HfBaN2 (space group P4/nmm) by PBEsol -> average volume per atom 17.5 Å^3/atom
In4Ba5Te4S7(010) surface (space group Imm2) by r2SCAN -> ionisation energy 5.85 eV
AlFe3Si2 (space group P4/mmm), interstitial Mg by r2SCAN -> change in total magnetic moment of the cell on adding one Mg atom 7.57 μB
In5Bi2Te (space group Cm), (001) surface by RPBE (remark: relaxed again to a volume 11% larger than its try's) -> E_ads of CO (RPBE) -0.01 eV, E_ads of COOH (RPBE) 0.35 eV, CO adsorption energy minus COOH adsorption energy using the RPBE functional -0.35 eV
Al2SrS4 (space group Cccm) by r2SCAN -> shear modulus G 25 GPa, Young's modulus (Y) 63 GPa
full-Heusler SnFeCo2(110) surface by RPBE -> E_ads(H) from RPBE -0.56 eV, E_ads(Cl) from RPBE -1.26 eV, RPBE adsorption energy of H relative to that of Cl 0.70 eV
ScGeTe4 (space group Cmc21), (011) surface by r2SCAN+rVV10 -> surface energy σ 0.31 J/m2
Pt5Ir (space group C2/m) by r2SCAN -> energy of hydrogen adsorption with the regularized-restored SCAN (r²SCAN) functional -0.74 eV, DFT-r2SCAN CO adsorption energy -2.567 eV, r2SCAN adsorption energy of H relative to that of CO 1.82 eV
Sc3IrSi3 (space group Pnma), (102) surface by r2SCAN -> surface energy σ 1.70 J/m2
Ni4Co2U3 (space group Cmcm) by r2SCAN -> density ρ 13.88 g/cc, formation energy ΔE_cp relative to the most competing phases 44 meV/atom, E_coh 5.11 eV per atom, electronic DOS g(E_F) 0.81 per eV per atom
ZrNBr (space group R-3m), scheme: MBD-FI, parts: layers by HSE06+TS (on r2SCAN+D4's structures) -> interlayer binding energy at the HSE06+TS level 24.1 meV/Å²
AgPt4(121) surface (space group I4/m) by r2SCAN -> workfunction 5.46 eV